Calculated properties

Compound  Symmetry  Case  Theory  Remark  Result
one Zr atom on free-standing monolayer 1T-ZrS2 with one S vacancy in the upper face  -  -  HSE06+rVV10 on r2SCAN+rVV10 geometries  the same calculation in r2SCAN+rVV10 missed its lab check  binding strength at the deepest site, measured from the isolated atom (positive if bound) 6.37 eV; E_TS − E_free atom for penetration through the sheet -3.92 eV; energy at the most stable site relative to an adatom on the pristine sheet -0.80 eV; ΔE_TS for passing through the sheet (ref. adatom on pristine sheet) 1.65 eV
cubic strontium titanium oxide  -  Rh substituting for Sr  DFT-HSE06  -  r_min(Rh–O), charge state q = -1 2.06 angstrom; displacement of Rh from the lattice site in charge state -1 1.64 angstrom
the aqueous cleavage of the P-O bond of PH(O)(OCH2CH3)-OCH2CH3 by acid hydrolysis with H3O⁺  -  3 further explicit waters, etchant at 1 mol/L, associative path  PBE0-D3(BJ)/SMD//B3LYP-D4  this method missed its lab check; probably too high, as the hydronium must stay beside the bond  ΔG_TS1 vs. isolated reactants (P–O bond making plus 2 H transfers, T = 25 °C) 119.3 kJ mol⁻¹; product-complex free energy at 25 °C, referenced to the free reactants 13.5 kJ mol⁻¹
the gas-phase protolysis SiH2I2 + HBr → SiH2BrI + HI  -  -  r2SCAN-D4//ωB97X-D3(BJ)  the same calculation in ωB97M-V missed its lab check on activation energies  enthalpy of activation at 298 K (singlet pathway, from separated reactants) 127.7 kJ mol⁻¹
dinickel silicide  Pnma  Mn substituting for Ni, the lowest of the inequivalent sites  optB86b-vdW on r2SCAN geometries  not checked against measurements  defect formation energy of dissolved Mn, chemical potentials fixed by bulk Mn and bulk Ni 0.70 eV
ferroelectric Pca2_1 Hf0.5Zr0.5O2(001) film sandwiched between Ti-terminated TiN(111) electrodes under short-circuit conditions  -  8 cation planes thick, ordered alloy, rock-salt TiN strained to fit the film, abrupt single-domain model, polarization counted from cubic fluorite, with Nb in place of the metal of the electrode's first plane at its top interface  PBEsol on r2SCAN+rVV10 geometries  not checked against measurements  Δ[(φ_n,top + φ_n,bottom)/2] between polarization states (up − down) 0.63 eV; net energy change on reversing the polarization from down to up -0.33 J m-2
InAlP2 (P-4m2) at a substitutional C doping level of 1.4×10²¹/cm³ (12.5% of In positions)  -  ordered alloy, periodic array of neutral dopants, at the undoped r2SCAN lattice, site symmetry m, no spin-orbit coupling  DFT-r2SCAN  not checked against measurements; another form is close in energy, and other methods may prefer it  calculated mean energy of the minority-spin C p level in the gap above the valence band edge 1.39 eV; calculated onset of the minority-spin C p-derived gap state above the VBM 1.17 eV; calculated upper edge of the minority-spin C p in-gap level relative to the VBM 1.50 eV; occupation of the minority-spin C p level in the band gap 0.0 %; share on C of the minority-spin C p level in the gap 32 %
slab model of the cubic HfO2 (100) surface (Fm-3m, free-standing, 6 cation layers)  -  with 2 H2O taken up on each face per 25 Å² cell  r2SCAN+rVV10  not checked against measurements; the film left that phase as it relaxed, and what it became depends on the search  excess stress per surface in the direction of the 5.04 Å cell edge (positive values tensile) -0.62 N/m; half the slab's total excess 2D stress perpendicular to the 5.04 Å lattice vector (tensile positive) -2.16 N/m; excess shear stress abs(σ_12) per slab surface (axis 1 along the 5.04 Å lattice vector) 1.28 N/m
ruthenium metal  P63/mmc  substitutional-interstitial Al-N pair (Al on the Ru site), 96-site supercell, 1.99 Å apart, sharing 2 host neighbours, N beside 5 Ru  DFT-r2SCAN  -  change in relaxation volume upon pair formation -1.1 Å³; maximum host-atom displacement 0.13 angstrom; Bader charge on Al 2.09 e; nearest Al–Ru separation 2.57 angstrom; displacement of Al from the ideal lattice site 0.14 angstrom; Bader charge on N -1.33 e
zinc-blende AlAs  F-43m  C on As's site next to a vacancy of As, charge 0, Cs symmetry, local vibrational mode: the 5th highest of 11 found about its light atoms, mostly of atoms other than the defect's C, in a phonon gap  DFT-r2SCAN  the defect has a further local mode, which wasn't calculated  squared amplitude of the normalized mass-weighted eigenvector on an Al atom close to the defect 0.22; proportion of the vibrational mode's kinetic energy carried by an Al neighbour 2.04 Å away from the C of the defect (greatest share of 3 such neighbours) 0.20; fraction of the mode's kinetic energy on an Al atom 2.04 Å from the defect's C (2nd largest fraction among 3 such atoms) 0.16; fraction of the mode's kinetic energy on an Al atom 2.04 Å from the defect's C (3rd largest fraction among 3 such atoms) 0.03
Mo2N  I41/amd  Os on N's site  optB86b-vdW on r2SCAN geometries  not checked against measurements; the host's order may not be its lowest; the perfect host can distort, which makes this less sure  E_sol(Os) vs. bulk Os and N2 7.06 eV
the reaction CCO* → C2* + O* on Rh(111) precovered with 3.0 CHC per nm²  -  1.01 nm² cell  rev-vdW-DF2  this method missed its lab check on clean surfaces' barriers  reaction barrier measured from the adsorbed reactant 2.76 eV; reverse barrier height, E_b,rev, from products at infinite separation on the surface 1.53 eV; ΔΔE_TS (covered − clean, each vs. gas phase) 0.25 eV
atomic I adsorbed on Si-terminated MnP-type RhSi(011) (axes b < a < c) precovered with 4.4 CH2CHCH2 per nm²  -  1.58 nm² cell  r2SCAN+rVV10//rev-vdW-DF2  the same calculation in rev-vdW-DF2 missed its lab check on clean surfaces  energy of adsorption (negative = exothermic) -2.13 eV; adsorption energy penalty vs. the clean surface (positive = weaker binding) 0.46 eV
the aqueous cleavage of the Al-O bond of Al(OH)2(H2O)-OAl(OH)2(H2O) (a cluster model of Al2O3) by HCl  -  3 further explicit waters, etchant at 1 mol/L, its parts already together, a path on which the metal first binds the new group  ωB97M-V/SMD//B3LYP-D4  this method missed its lab check; the vibrations don't confirm a saddle; the metal has fewer neighbors than in many solids, so may react far more easily than its film; the metal may hold too few waters; ωB97M-V's barriers on metals are below measured ones; forms with a further bridge, which can be much lower, were left out  gas-phase ΔE_el part of the activation Gibbs energy at 25 °C 67.2 kJ mol⁻¹; continuum solvation contribution to ΔG‡ at 25 °C -11.5 kJ mol⁻¹; ΔH_therm contribution to ΔG‡(25 °C) 0.0 kJ mol⁻¹; ΔG‡ − ΔH‡ at 25 °C (entropic term, −TΔS‡) -0.2 kJ mol⁻¹
the reaction 3/2 ScCp2Cl(g) + 11/2 SiH2I2(g) → ScSi(s) + 1/2 ScCl3(g) + 2 SiHI3(g) + 5/2 SiI2(g) + 15/2 C2H2(g) + 9/2 H2(g)  -  -  ωB97M-V with measured sublimation enthalpies and rev-vdW-DF2's formation energy of the solid  this method missed its lab check  ΔH_298K for the reaction 20.47 eV
rutile titania  -  Ir substituting for Ti, charge +1, spin 1, about D2h symmetry, nucleus: Ir with 6 O at 1.91 to 1.97 Å, part of the defect and with the most spin  PBEsol on HSE06 geometries  -  spin-up minus spin-down electron count in the atom's Voronoi cell 0.964 electrons
Si-substituted GaP (F-43m, 3.12% Si occupancy on the Ga site, 7.7×10²⁰ cm⁻³)  -  periodic array of neutral dopants, at the undoped r2SCAN lattice, no spin-orbit coupling  LAK on r2SCAN geometries  not checked against measurements  energy separation of the L valley from the lowest conduction band minimum in the undoped crystal 0.230 eV; Δ(E_L − E_c) of the L conduction valley on doping 0.040 eV; Γ-valley energy relative to the conduction band minimum in the undoped host 0.665 eV; shift of the Γ-point conduction band valley relative to E_C after doping 0.076 eV
WSi2(110)/w-Al0.86Sc0.14N(0001)/WSi2(110) heterostructure under short-circuit boundary conditions  -  8 cation planes thick, ordered alloy with zigzag chains of the rarer cation, tetragonal WSi2 strained to fit the film, abrupt single-domain model, planes counted from the interface that the polarization points away from  r2SCAN+rVV10  not checked against measurements; the electrode is strained by up to 7.7%; an electrode reconstructed  cation–anion polar displacement along the film normal in cation plane 7 0.57 angstrom; cation–anion polar displacement along the film normal in cation plane 8 0.60 angstrom
NH2- and NH-covered beta-phase Si3N4(0001) (6.0 and 6.0 per nm², respectively)  -  C atom (in C4FeO4; bonded to O and Fe; one of 4 alike) of the adsorbed product of the step Fe(CO)5 → Fe(CO)4* + CO, coverage 0.67 per nm²  PBEsol ΔSCF on r2SCAN+rVV10 geometries  not checked against measurements; the product may have lower forms; less sure, as electrons probably drifted into a level that the hole pulls down  core-level C 1s binding-energy shift (relative to C bonded to O and Fe in gaseous Fe(CO)5, a mean over 5 such atoms) -3.22 eV
adsorbate-free Ta(110)  -  surface Ta atom (bonded to 10 Ta, and to As of the adsorbate; 0.1 Å above the adsorbate-free surface's top heavy atom) beside reacted AsH3 (split into As (on Ta) and 3 × H (on Ta)), coverage 0.81 per nm²  r2SCAN ΔSCF on r2SCAN+rVV10 geometries  its lab check passed, but had no case like this; other products may be lower  binding energy of the Ta 4f7/2 photoemission line (zero at the Fermi level, calibrated using one measured line) 22.09 eV; E_B(Ta 4f7/2) − E_B(substrate Ta 4f7/2) 0.53 eV; Ta 4f7/2 BE shift from the substrate line (initial-state part only) 0.67 eV; final-state term of ΔE_B(Ta 4f7/2) relative to the substrate peak -0.14 eV
clean Al(111) + 10.9 F/nm²  -  recoil ejection of AlF from the surface, kick along the outward normal to the group AlF as a whole with ligands that it shared with its neighbours, which has 6 Al-Al and 1 F-Al bonds to the surface and whose Al lies 4.28 Å below the highest atom, 0.83 nm² cell at 0 K, one trajectory after a recoil of 4.375 eV  r2SCAN molecular dynamics  -  kinetic energy of AlF along the surface normal at t = 13.76 fs 3.48 eV; kinetic energy of AlF along the surface normal at t = 28.19 fs 2.36 eV; kinetic energy of AlF along the surface normal at t = 44.61 fs 1.42 eV; kinetic energy of AlF along the surface normal at t = 70.34 fs 0.50 eV; kinetic energy of AlF along the surface normal at t = 119.37 fs 0.17 eV; kinetic energy of AlF along the surface normal at t = 168.41 fs 0.27 eV
wurtzite aluminium nitride  P63mc  Ga substituting for Al next to a N-site vacancy, charge -2, spin 1/2, about Cs symmetry, nucleus: N with 3 Al at 1.85 to 1.86 Å and 1 Ga at 2.06 Å, 4.3 Å from the atom with the most spin, mean of 2 alike  DFT-HSE06  -  p-projected spin magnetization within the atom's PAW sphere 0.011 electrons
amorphous In-Ga-Zn-O (In:Ga:Zn = 2:1:3)  -  Zn atom (bonded to 4 O at 1.85 to 2.06 Å), defect-free, quenched sample 6  r2SCAN with semicore states  such values missed their lab check; a learned potential made the glass  ⁶⁷Zn quadrupolar coupling constant C_Q -29.1 MHz
gaseous LuCl2  -  name: lutetium dichloride  G0W0@ωB97X-D3(BJ)//ωB97X-D3(BJ)  not checked against measurements  E_B of occupied level 7 (numbered from the HOMO, degenerate levels grouped) 17.6 eV; E_B of occupied level 8 (numbered from the HOMO, degenerate levels grouped) 24.0 eV; E_B of occupied level 9 (numbered from the HOMO, degenerate levels grouped) 24.3 eV; E_B of occupied level 10 (numbered from the HOMO, degenerate levels grouped) 37.4 eV